Simulation summary

supported Fe3 cluster on low-cristobalite SiO2(101) covered with OSiMe3 at 2.4 groups/nm² and OH at 2.4 groups/nm², lowest-lying isomer found, unreacted with the support | rev-vdW-DF2 (remark: the same calculation in r2SCAN+rVV10 missed its lab check; may include a change of the surface itself; an atom lies within the surface; rests on an intact structure that is metastable against reacting with the surface) | binding energy per atom against isolated adatoms (positive if bound) 1.52 eV | energy to detach one atom as an isolated adatom 2.29 eV | energy per atom relative to the bulk metal 2.94 eV | binding energy per atom against free atoms (positive if bound) 2.09 eV
titanium cluster (n = 5) on a bare GaN(10-10) substrate, lowest-lying isomer found, unreacted with the support | r²SCAN+rVV10 (remark: this method missed its lab check; the intact adatom is only metastable; rests on an intact structure that is metastable against reacting with the surface) | binding energy per atom against isolated adatoms (positive if bound) -0.04 eV
Ni_2/β-Si3N4(10-10), NH2 density 4.5 nm⁻², NH density 4.5 nm⁻², lowest-lying isomer found, unreacted with the support | GGA-PBEsol (remark: the same calculation in r2SCAN+rVV10 missed its lab check; may include a change of the surface itself; an atom lies within the surface; rests on an intact structure that is metastable against reacting with the surface) | binding energy per atom against isolated adatoms (positive if bound) 0.21 eV | energy to detach one atom as an isolated adatom 0.42 eV | energy per atom relative to the bulk metal 2.66 eV | binding energy per atom against free atoms (positive if bound) 2.80 eV
Zn_4/graphene, lowest-lying isomer found, unreacted with the support | r²SCAN+rVV10 (remark: this method missed its lab check) | binding energy per atom against isolated adatoms (positive if bound) 0.32 eV | energy to detach one atom as an isolated adatom 0.78 eV | energy per atom relative to the bulk metal 1.22 eV | binding energy per atom against free atoms (positive if bound) 0.47 eV | energy to split into adsorbed clusters of 2 and 2 atoms 1.09 eV